Computed values

Ti5Ru4Zn [P4/mmm], (110) surface, 8.6 Å thick film by HSE06 => electronic density of states near the Fermi level (within about 0.2 eV) 0.499 states/eV per atom